TASK gives a near-interfacial V_Ge center in a GeO2-on-Ge(001) stack (interface 2, depth 0.1 Å into a-GeO2, CN(Ge) = 1, CN(O) = 3) (remark: one site in one model; a metastable level in HSE06; the defect moves or rebonds away from this site; the same calculation in HSE06 missed its lab check) a transition level above valence band of Ge (-1/-2) of 0.36 eV.
TASK predicts that a Ge vacancy near the interface of pseudomorphic Ge on Si(001) (8.0 Å into the Ge from interface 1, at a site bonded to 4 Ge) (remark: one site in one model; one charge is only metastable; the same calculation in HSE06 missed its lab check) has a transition level above valence band of Ge (0/-1) of -0.02 eV.
r2SCAN predicts that an interstitial H atom near the interface of an Al2O3 layer on Ge(001) (0.3 Å into the Ge from interface 2, the lower (001) face of Ge against Al2O3, bonded to 1 O at charge +1, bonded to 1 O at charge -1) (remark: one site in one model; the H stays a proton, with its electrons on the stack's own atoms; its depth differs with its charge; the same calculation in HSE06 missed its lab check) has a transition level above valence band of Ge (+1/-1) of 0.18 eV.
HISS predicts that HfO2/Ge(001) interface with a nearby oxygen vacancy (0.4 Å into the amorphous HfO2 from interface 1, the upper (001) face of Ge against HfO2, at a site bonded to 2 Ge + 1 Hf) (remark: one site in one model; one charge is only metastable; includes a wider rearrangement of the stack; the same calculation in HSE06 missed its lab check) has a transition level above valence band of Ge (0/-1) of 1.48 eV.